Calculated properties

[HSE06] hexagonal Sc2InN in P63/mmc: mean density of states in a window of roughly ±0.2 eV centred on EF = 0.443 states/eV per atom
[HSE06] orthorhombic ordered Sn0.5Ge0.5(001) surface in Pmma, 6.2 Å layer with hydrogen surface passivation: conduction band minimum below the vacuum level = 3.94 eV